First-principles data

| Crystal | System | Theory | Remark | Result |
|---|---|---|---|---|
| amorphous In-Ga mixed oxide with a molar In-to-Ga ratio of 2:1 | O atom (bonded to 2 In and 2 Ga; 3.88 Å from the defect) at an O vacancy (charge 0; the missing O was bonded to 3 In; nearest metals In at 1.6 Å, In at 1.9 Å, In at 2.3 Å, In at 3.3 Å and In at 3.5 Å) | HSE06 on r²SCAN geometries | such values missed their lab check; a learned potential made the glass | ¹⁷O quadrupole coupling constant (C_Q) -1.21 MHz |
| a-In-Ga-Zn-O (In:Ga:Zn = 10:1:1) containing an H_i defect | 177-atom cell, configuration 2, Fermi energy at the conduction band edge, ½H$_2$ reference | DD-PBE0 | a learned potential made the glass; the activation energy is too high, to judge by measurements | E$_{form}$,min + E$_{mig}$ (long-range), charge +1 0.01 eV |